At the DFT (PBEsol) level, Pb₄S₃ in R3̄m, no. 166 shows a bulk modulus of 49 GPa.
According to DFT (r2SCAN), SnGeSe2 in R-3m has a density of 5.888 g/cm³, a mean distance to the nearest neighbour of 2.893 Å, a lattice constant a of 4.107 Å, a lattice constant c of 40.46 Å and a mean distance from the Se site to its 6 nearest neighbours of 2.911 Å.
According to GFN1-xTB (tight binding), W₃ZrS₇Te in P3m1, no. 156 (under biaxial strain of -0.8% in the (0001) plane) has a theoretical smallest direct gap of 0.326 eV.
According to WC, Mn₂Fe₃Ni₅ in P4/mmm, no. 123 has a density of states within about 0.2 eV of the Fermi level of 1.075 states/eV per atom, a spin polarisation near the Fermi level of 28.35 % and a largest spin moment on one atom of 2.510 μB.
According to DFT (r2SCAN), HfTiNi₂Cu₂In₂ in I4̄, no. 82 has a lattice constant a of 6.312 Å, a lattice constant c of 12.55 Å, a density of 9.308 g/cm³ and a mean distance to the nearest neighbour of 2.596 Å.
At the PET-OMAD-S (machine-learned potential) level, In₃Ga₂PAs₄ in Cm, no. 8 shows a volume of 25.4 Å³ per atom.
According to hybrid DFT (HSE06), Rb₂HfCl₄Br₂ in C2/m, no. 12 (remark: doubtful) has a hole mass (harmonic mean over directions) of 1.693 m_e.
At the DFT (PBEsol) level, BaCo₂Ge in P6₃/mmc, no. 194 shows an energy of formation of -0.17 eV per atom.
At the AM05 level, RuCo₄Ni₅ in P3m1, no. 156 shows a net moment of 0.90 μB per atom.
According to hybrid DFT (HSE06), BaNiSe₂O₈ in R3̄, no. 148 (remark: doubtful: the result may have an error that comes from the set-up or the analysis) has a median energy of the optical transitions of 13.12 eV.
According to r²SCAN+rVV10, MnVSe₃ in P2₁/m, no. 11 has a volume of 20.3 Å³ per atom.
At the DFT-LDA level, GaAl5P5As in P3m1 shows a theoretical smallest direct gap of 1.654 eV.
At the DFT (PBEsol) level, Mg₂SSe in I4̄2d, no. 122 shows an energy of formation of -1.31 eV per atom.
According to hybrid DFT (HSE06), Cu₂ZnPbS₂Se₂ in Fmm2, no. 42 has an energy of formation of -0.44 eV per atom.
At the rMS-RPBEl level, ScPt2Cd in P4/mmm shows an energy of formation of -0.85 eV per atom.
At the GFN1-xTB (tight binding) level, WMoSSe3 in Pm (+0.8% uniaxial strain along [010]) (remark: doubtful: it relaxed to a cell whose proportions differ from the given one's by over 8%) shows a hole mass (harmonic mean over directions) of 1.056 m_e, an energy relative to the unstrained cell of 0.571 meV/atom and a uniaxial stress, positive in tension of 1.204 GPa.
At the hybrid DFT (HSE06) level, Pd₂PtCd₂O₈ in C2/m, no. 12 (fixed Pd₂PtZn₂O₈ cell) shows a theoretical smallest direct gap of 2.905 eV and a median energy of the optical transitions of 6.223 eV.
At the HSE12 level, SnHgS2 in P3m1 shows a theoretical band gap of 0.67 eV.
At the DFT (PBEsol) level, Lu₄PAsSb₂ in P2/m, no. 10 shows a volume of 23.9 Å³ per atom.
According to DFT (PBEsol), Pd₄In in Imma, no. 74 (fixed Au₄In cell) has a density of states within about 0.2 eV of the Fermi level of 0.916 states/eV per atom.
At the hybrid DFT (HSE06) level, CsKCdPb in Ama2 shows a theoretical smallest direct gap of 0.703 eV.
According to PET-MAD-S 1.6+D3(BJ) (machine-learned potential), AsOF in P21 has a volume of 16.6 Å³ per atom.
At the r²SCAN+rVV10 level, GeSi₂C₃ in P3m1, no. 156 shows a density of states within about 0.2 eV of the Fermi level of 0.232 states/eV per atom.
At the DFT (r2SCAN) level, Al₇P₆Sb in Cm, no. 8 (uniaxial [010] strain of +0.75%) shows a longest distance from P to its first shell of neighbours of 2.398 Å and a mean transverse strain of -0.188 %.
According to hybrid DFT (HSE06), tetragonal SrSnO₃ has a theoretical band gap of 3.50 eV. As measured, SrSnO3 (perovskite, Pnma) has an optical gap of 4.06 eV.
According to MACE-MPA-0+D3(BJ) (machine-learned potential), Pb₂Nd₂ZnW₂O₁₂ in R3̄, no. 148 has a bulk modulus of 120 GPa.
According to DFT-LDA, Mo₂RhS₂Se₄ in P3m1, no. 156 has a density of states within about 0.2 eV of the Fermi level of 0.313 states/eV per atom.
According to DFT (PBEsol), FeRh₄Zn₂Sn in P4/mmm, no. 123 has a lowest optical phonon at the zone centre (negative if imaginary) of 96.04 cm⁻¹.
At the hybrid DFT (HSE06) level, SrPtF6 in Fm-3m (+4.5% biaxial strain in the (001) plane, other dimensions held) shows a theoretical band gap of 4.73 eV.
At the hybrid DFT (HSE06) level, FeNi₇ in P6̄m2, no. 187 (remark: doubtful: it includes the strain energy of another functional's geometry) shows an energy of formation of -0.06 eV per atom.
At the hybrid DFT (HSE06) level, wolframite-type InVO4 in P2/c (+2% biaxial strain in the (100) plane, other dimensions held) shows a theoretical band gap of 2.90 eV.
At the DFT (r2SCAN) level, YPd₄Cu₂Si in R3̄m, no. 166 (ε_biax = +1.5% in the (0001) plane, all other strains zero) shows a mean distance to the nearest neighbour of 2.544 Å, a shortest distance from Si to its first shell of neighbours of 2.318 Å and a longest distance from Si to its first shell of neighbours of 2.661 Å.